DFT results

Calculations on ScPtKTe4 [P3m1, #156] with rev-vdW-DF2 yield a mass density of 6.49 g/cm³ and an electronic density of states at the Fermi level N(EF) of 0.11 per eV per atom.

With r2SCAN+rVV10, we obtain for Tl5K6Rb4Cl15 [P4/mmm, #123] a net magnetization of 0.0 μB/atom.

With DFT-PBE, we obtain for Pb2InSnTe4 [R-3m] a volume per atom of 34 Å3/atom.

Calculations on ZrSc3C3 [Amm2, #38] with r2SCAN+rVV10 yield a volume per atom of 15 Å3/atom.

Calculations on zircon-type scandium(III) phosphate with DFT-r2SCAN yield a static relative permittivity of 11.

With DFT-r2SCAN, we obtain for cesium fluoborate [P4/nbm, #125] an ion-clamped dielectric constant of 1.89, a min. optical phonon freq. of -39 1/cm and a highest Γ-point phonon frequency including LO–TO splitting of 1121 1/cm.

With DFT-r2SCAN, we obtain for KNa2Sb [Fm-3m] a mass density of 2.99 g/cm³ and a cohesive energy (E_coh) of 1.98 eV per atom.

With r2SCAN+rVV10, we obtain for AgLi4Cl5 [I4/mmm, #139] a ratio of the larger to the smaller of the average electron and hole effective masses of 1.03.

With r2SCAN+D4, we obtain for hafnium nitride iodide [R-3m, #166] a mass density of 8.47 g/cm³ and an energy above the lowest-energy combination of other phases of 53 meV/atom.

Calculations on Sc3Ga5O12 [P21] with DFT-r2SCAN yield a calculated bandgap of 4.2 eV.

Calculations on WSi2As2P2 [R3m, #160] with r2SCAN+rVV10 with independent particles and HSE06's gap yield an ion-clamped dielectric constant within the independent-particle approximation (IPA) of 14.49, a spread in the absorption edge across light polarizations of 1.59 eV, a theoretical maximum solar cell efficiency for a film 500 nm thick of 15.3 % and a linear absorption coefficient at a wavelength of 589 nm of 8.94 per μm.

With DFT (LDA), we obtain for NiTa4Si [I422, #97] a mass density of 14.76 g/cm³ and an electronic density of states at the Fermi level N(EF) of 0.72 per eV per atom.

With PBEsol with the coupling to phonons, we obtain for Zr6OsBi2 [P-62m] an electronic specific heat coefficient γ of 41.36 mJ/(mol K²).

With DFT-PBEsol, we obtain for OsWTa2 [P4/mmm, #123] a phonon-limited resistivity along the most conductive direction at 300 K of 10.18 micro-ohm cm, a ratio of the resistivity along the least conductive direction to that along the most conductive of 1.09, a phonon contribution to the electrical resistivity at 77 K (Ziman formula) of 1.58 micro-ohm cm, a temperature coefficient of the phonon-limited resistivity at 300 K of 0.36 % per K, an electron mean free time in the Drude model at 300 K of 22.6 fs and an unscreened plasma energy ħω_p calculated with the PBEsol functional of 4.55 eV.

With DFT-r2SCAN, we obtain for SrSc2S4 [P2/m] an incompressibility of 57 GPa.

With an independent-particle absorption spectrum (r2SCAN, shifted to G0W0's gap), we obtain for InNbO4 [P2/c] a calculated absorption onset offset E_onset − Eg of 0.17 eV.